Calculated properties

With PET-MAD-S 1.6 (machine-learned potential), we obtain for orthorhombic In4PAsSb2 in Amm2 a bulk modulus B of 51 GPa.